Formula & Functional & Remark & Increase in stack thickness [Å] & Energy difference ΔE per cation relative to the parent oxide crystal [eV] \\
\hline
amorphous SiO2/HfO2 gate stack with 75% Mg–25% Po oxide dipole layer & r²SCAN & a learned potential made the glass & 1.87 & 0.017 \\
amorphous SiO2/HfO2 with a dipole layer of Ce oxide & r²SCAN & a learned potential made the glass & 2.98 & 0.513 \\
amorphous SiO2/HfO2 gate stack with 75% Ho–25% W oxide dipole layer & r²SCAN & a learned potential made the glass & 2.92 & -0.047 \\
amorphous SiO2/HfO2 with an oxide layer of 75% Lu and 25% W & r²SCAN & a learned potential made the glass & 2.90 & 0.099 \\
amorphous SiO2/HfO2 gate stack with 75% Ge–25% Cs oxide dipole layer & r²SCAN & a learned potential made the glass & 3.03 & -0.421 \\
amorphous SiO2/HfO2 gate stack with 50% Be–50% Nb oxide dipole layer & r²SCAN & a learned potential made the glass & 2.24 & 0.267 \\
amorphous SiO2/HfO2 with an oxide layer of 75% Tl and 25% Sn & r²SCAN & a learned potential made the glass & 2.62 & -0.398 \\
amorphous SiO2/HfO2 gate stack with 75% Mo–25% Ge oxide dipole layer & r²SCAN & a learned potential made the glass & 4.10 & -0.004 \\
amorphous SiO2/HfO2 gate stack with 50% In–50% Sr oxide dipole layer & r²SCAN & a learned potential made the glass & 2.42 & -0.475 \\